r²SCAN ΔSCF on r²SCAN+rVV10 geometries run on hydroxylated α-cristobalite SiO2(101) (single silanols, 4.9 OH/nm²), C atom (in C7H9O3Ru; bonded to H, 2 C and Ru; one of 2 alike) of the adsorbed product of the step O-Ru(EtCp)* + O3 → O-Ru(EtCpO3)* (earlier: Ru(EtCp)(dmpd) binds at O-H and loses dmpd as Hdmpd; dmpd = 2,4-dimethylpentadienyl), coverage 0.61 per nm² (remark: its lab check passed, but had no case like this; the product may have lower forms) finished: binding energy Eb of the carbon 1s level with respect to the vacuum level of the surface without adsorbates (calibrated to one measured line) = 290.19 eV